Calculated properties

MgAg2F4 (I4/mmm, #139) was studied in r2SCAN0, where its Eg (r2SCAN0) equals 4.51 eV.